Calculated properties

r2SCAN with spin–orbit coupling gives Pb2UO2(PO4)2 (P-1) a spin splitting of the valence band of 0.00 meV, a linear-in-k valence-band spin-splitting parameter of 0.00 eV Å, a SOC-induced conduction-band spin splitting of 0.00 meV and a coefficient α of the linear-in-k spin splitting in the conduction band of 0.00 eV Å.
r2SCAN gives NbV2Se4 (C2/m) a second-order elastic constant C$_{44}$ of 53.7 GPa, a second-order elastic constant C$_{55}$ of 54.7 GPa, a second-order elastic constant C$_{66}$ of 57.4 GPa, a second-order elastic constant C$_{15}$ of -0.8 GPa, a second-order elastic constant C$_{25}$ of 11.6 GPa and a second-order elastic constant C$_{35}$ of 21.6 GPa.
r2SCAN predicts that Ba$_2$Ga$_6$PtRh (R-3m) has a theoretical SOC-corrected band gap of 0.00 eV.
r2SCAN gives In$_3$Rh$_4$Zr (I4/mmm) a n(Zr 4d) per atom summed over filled states of 2.8, a DOS-weighted average of E − E$_F$ over occupied Zr 4d states of -3.09 eV, a n(Rh 4d) per atom summed over filled states of 8.4, a DOS-weighted average of E − E$_F$ over occupied Rh 4d states of -2.58 eV, a n(In 5s) per atom summed over filled states of 1.0 and a DOS-weighted average of E − E$_F$ over occupied In 5s states of -6.82 eV.
r2SCAN gives Ir$_4$YZn$_8$ (I4/mmm) a shear modulus G of 64.6 GPa, a Young's modulus of elasticity of 169 GPa, a Poisson's ratio of 0.31, a calculated density of 11.4 g cm⁻³, a bulk modulus of 145 GPa and a universal anisotropy index A^U of 1.6.
r2SCAN gives ScTaO4 (P21/c) a rate of change of the band gap with pressure of 6.7 meV/GPa, a theoretical hydrostatic deformation potential of the gap (dE_g/dlnV) of -1.41 eV, a theoretical volume deformation potential of the minimum direct band gap of -1.41 eV and a bulk modulus of 211 GPa.
r2SCAN gives BS$_6$Y$_3$ (Cmc2$_1$) an average QTAIM atomic volume of Y of 14.7 Å3, an average QTAIM atomic volume of B of 4.2 Å3 and an average QTAIM atomic volume of S of 27.9 Å3.
r2SCAN+U predicts that LiMnO$_5$Pa (C2/c) has an energy above the ground-state hull of 137 meV atom⁻¹, a calculated density of 7.32 g cm⁻³ and a spin-orbit-corrected formation energy per atom of -2.792 eV per atom.
r2SCAN gives Fe$_5$SnU (Pnma) a DOS at the Fermi level (SOC included) of 0.73 per eV per atom.
r2SCAN gives Cu$_8$NiZn$_3$ (Pm) an electronic DOS at the Fermi energy of 0.31 per eV per atom.
r2SCAN gives CoPrSb$_2$ (P4/nmm) a principal EFG component V$_{zz}$ at the Co site of 2.09 ×10²¹ V/m², an EFG asymmetry parameter η at the Co site of 0.96, a modulus of the cobalt nuclear quadrupole coupling e²Qq/h of 21.3 MHz and a highest nuclear quadrupole resonance frequency of cobalt of 4.10 MHz.
r2SCAN gives Fe$_3$Hf$_4$Ru (P4/mmm) a n(Hf 5d) per atom summed over filled states of 3.1, a DOS-weighted average of E − E$_F$ over occupied Hf 5d states of -2.40 eV, a n(Fe 3d) per atom summed over filled states of 6.9, a DOS-weighted average of E − E$_F$ over occupied Fe 3d states of -1.52 eV, a n(Ru 4d) per atom summed over filled states of 7.4 and a DOS-weighted average of E − E$_F$ over occupied Ru 4d states of -2.68 eV.
r2SCAN gives Ga$_2$Sc$_3$Y (Pmc2$_1$) a n(Y 4d) per atom summed over filled states of 2.0, a DOS-weighted average of E − E$_F$ over occupied Y 4d states of -1.40 eV, a n(Sc 3d) per atom summed over filled states of 1.7, a DOS-weighted average of E − E$_F$ over occupied Sc 3d states of -1.12 eV, a n(Ga 4s) per atom summed over filled states of 1.3 and a DOS-weighted average of E − E$_F$ over occupied Ga 4s states of -6.20 eV.
r2SCAN predicts that B$_2$Ir$_3$Np (P6/mmm) has a minimum iridium–boron bond distance d$_{min}$ of 2.21 Å and a d$_{NN}$(Np–Np) of 3.04 Å.
r2SCAN+rVV10 gives Au$_3$LiTe$_4$Ti (P-43m) a principal EFG component V$_{zz}$ at the Li site of 0.00 ×10²¹ V/m², a principal EFG component V$_{zz}$ at the Ti site of 0.00 ×10²¹ V/m², a principal EFG component V$_{zz}$ at the Te site of -18.1 ×10²¹ V/m² and an EFG asymmetry parameter η at the Te site of 0.00.
r2SCAN gives HoCu4Al8 (I4/mmm) a shear modulus G of 73.1 GPa, a Young's modulus of elasticity of 181 GPa, a Poisson's ratio of 0.24, a calculated density of 5.44 g cm⁻³, a bulk modulus of 115 GPa and a universal anisotropy index A^U of 0.03.
HSE06 predicts that LiPuO3 (Pnma) has a theoretical smallest direct band-gap energy E$_g$,dir of 2.00 eV.
r2SCAN with spin–orbit coupling predicts that Al$_2$CaO$_6$Si (P2$_1$/c) has a spin splitting of the valence band of 0.00 meV, a linear-in-k valence-band spin-splitting parameter of 0.00 eV Å, a SOC-induced conduction-band spin splitting of 0.00 meV and a coefficient α of the linear-in-k spin splitting in the conduction band of 0.00 eV Å.
r2SCAN+rVV10 predicts that CsNdTe$_2$ (R-3m) has an average Cs Bader charge of 0.76 e, an average Nd Bader charge of 1.79 e and an average Te Bader charge of -1.27 e.
r2SCAN predicts that Al$_3$IrSc$_2$ (P6$_3$/mmc) has an abs. cross section per particle volume (small sphere in water, 400–700 nm) of 16 μm²/μm³ and an abs. cross section per particle volume (small sphere in water, 700–1350 nm) of 4.3 μm²/μm³.
r2SCAN predicts that CaNiAlSi2 (I-4m2) has a bulk modulus B$_0$ of 102 GPa.
r2SCAN predicts that α-FeSi$_2$ has a plasma frequency of 2.78 eV, a √⟨v_F²⟩ of 3.31 ×10⁵ m/s, a resistivity–mean free path product (ρλ) of 26.7 ×10⁻¹⁶ Ω m², a lowest Drude plasma frequency of 2.59 eV, a maximum Drude plasma frequency of 3.11 eV and a resistivity scaling figure of merit ρλ for the best axis of 18.5 ×10⁻¹⁶ Ω m².
r2SCAN predicts that NiTaZn (P-62m) has an unscreened Drude plasma frequency ħω_p of 3.84 eV, a lowest principal unscreened plasma frequency of 1.71 eV, a lowest plasmon frequency of 16.70 eV, an α$_s$ (opaque sample) of 42 %, a light transmittance τ$_v$ of a 10 nm layer of 17 % and a hyperbolic bandwidth of 0.00 eV.
r2SCAN+rVV10 predicts that IrLa$_8$Pt$_3$Te$_4$ (R-3m) (remark: metallic, and in good metals electrons carry most of the heat) has a B/G ratio of 2.53, a v$_l$ of 3.50 km s⁻¹, a transverse speed of sound of 1.78 km s⁻¹, a Debye sound velocity v$_D$ of 1.99 km s⁻¹, a T$_{Debye}$ of 190 K and a κ$_{min}$ of 0.40 W/mK.